Computed values

With PBEsol, we obtain for wurtzite InN in P6<sub>3</sub>mc an a-axis length of 3.538 Å and a lattice parameter c of 5.716 Å. Experimentally, it has a = 3.545, c = 5.703 Å (wurtzite, polycrystal, c-axis oriented).
With r2SCAN+rVV10, we obtain for the wurtzite polymorph of AlN ((0001) film at 0% biaxial strain) (remark: not checked against measurements) an a-axis lattice parameter of 3.104 Å and a lattice constant c of 4.972 Å.
With r²SCAN, we obtain for Mg and Nb co-doped wurtzite GaN (33.3% and 16.7% of cation sites, respectively) (stress-free, one quasi-random Ga24Mg16Nb8N48 cell) (remark: not checked against measurements) an a-axis lattice parameter of 3.306 Å and a lattice constant c of 5.209 Å.
Calculations on Hf-substituted perovskite CaTiO<sub>3</sub> (3 Hf on Ti sites per 8 formula units) (one quasi-random cell, stress-free, space group P1, pseudocubic axes a ≤ b ≤ c) with r2SCAN+rVV10 (remark: not checked against measurements) yield a cell length a of 3.872 Å, a b of 3.880 Å, a lattice parameter c of 3.882 Å, a cell volume per formula unit of 58.30 Å^3, a mean metal–anion–metal bridging angle between octahedra of 150.6 ° and a max. cell-angle deviation from 90° of 1.4 °.